Simulation summary

1. Nb5Mo4 [No. 139], (110) slab, 6.8-Å-thick slab: r2SCAN meta-GGA (remark: doubtful) average DOS within approximately ±0.2 eV of the Fermi level 1.060 states/eV per atom
2. Ir2Rh [No. 164], (0001) slab, 13.2-Å-thick slab: r2SCAN+SOC average DOS within approximately ±0.2 eV of the Fermi level 1.169 states/eV per atom
3. TiB [No. 62], (110) slab, 5.4-Å-thick slab: r2SCAN meta-GGA average DOS within approximately ±0.2 eV of the Fermi level 0.725 states/eV per atom
4. Mg2Rh6C [Fm-3m], (111) surface, 9.0 Å film: vdW-DF2 average DOS within approximately ±0.2 eV of the Fermi level 0.750 states/eV per atom